When the point defect V_{Sb}^{0} in CaMgRb2Sb2 (P-4m2) (24-atom supercell, elemental reference states) is calculated with DFT-r2SCAN, the formation energy is 3.65 eV.
When a neutral Si vacancy (8-fold site) in CaZn4Si3 (P4/mmm) (32-atom cell, from the pure elements) is calculated with DFT-PBEsol, the formation energy is 0.13 eV.